DFT results

formula; symmetry; system; method; remark; result
RuFeP4; P2/m, #10; +2% biaxial strain in the (001) plane; r2SCAN; -; "ΔE vs. the undeformed cell 15.14 meV per atom; average of the two in-plane principal stresses (tension taken as positive) 8.760 GPa"
LaPtPd2Ga2; Cmmm, #65; -3.6% biaxial strain in the (010) plane, other dimensions held; PET-OMat-S (machine-learned potential); -; "ΔE vs. the undeformed cell 46.26 meV per atom; average of the two in-plane principal stresses (tension taken as positive) -12.13 GPa"
Ta4Au; Fmmm, #69; +0.8% biaxial strain in the (001) plane; EAM (force field); doubtful: it relaxed to a cell whose proportions differ from the given one's by over 8%; "ΔE vs. the undeformed cell 1.847 meV per atom; average of the two in-plane principal stresses (tension taken as positive) 2.005 GPa"
Ge7Si; P-4m2; -1% uniaxial strain along [100]; r2SCAN; -; "ΔE vs. the undeformed cell 1.165 meV per atom; σ (uniaxial, tension positive) -1.391 GPa"